Crystal  Space group  System  Functional  Interstitial N migration barrier along the lowest-energy path [eV]
Sr5Al6  P-6m2  ion: N, by: interstitial, directions: 1  r2SCAN (on a learned potential's structures, which DFT didn't relax again where its forces were small, with any size correction from that potential's own relaxations)  1.13